[PBE0@PBE] Bi3SbSe3Te3 in Pm, nanosheet, 2-layer (remark: doubtful): E_vac − E_VBM = 6.0 eV
[HSE06@PBE] ordered WS1.5Se0.5, nanosheet (remark: doubtful): E_vac − E_VBM = 5.6 eV
[r2SCAN meta-GGA] wurtzite lithium chloride, (10-10) face, 3.4 Å thin film: E_vac − E_VBM = 8.0 eV
[PBE0@PBE] CdZnSSe in P3m1, (11-20) surface, 6.1 Å film: E_vac − E_VBM = 7.0 eV
[DFT-LDA] diamond (carbon), (111) face, H-capped slab of thickness 6.2 Å: E_vac − E_VBM = 4.1 eV
[r2SCAN meta-GGA] dibarium silicide in Fm-3m, (111) face, 13.9 Å thin film: E_vac − E_VBM = 2.0 eV
[DFT-LDA] ordered Mg0.5Zn0.5O in R-3m, (11-20) face, 7.4 Å thin film: E_vac − E_VBM = 4.9 eV
[WC] ordered Mg0.4Zn0.6S in R3m, (11-20) face, 5.8 Å thin film: E_vac − E_VBM = 6.1 eV
[revPBE] WSeTe, sheet (remark: doubtful): E_vac − E_VBM = 5.3 eV
[MS2] 4H-SiC in P63mc, (10-10) surface, 10.7 Å film, hydrogen-capped: E_vac − E_VBM = 5.3 eV
[DFT-LDA] WSSe in R3m, sheet, 3 layers (remark: doubtful): E_vac − E_VBM = 4.1 eV
[GGA-PBEsol] gallium(III) phosphide, (110) face, 7.8 Å thin film: E_vac − E_VBM = 5.4 eV; vs experiment: ionisation energy = 5.98 eV (single crystal, (110) face, 1x1 surface)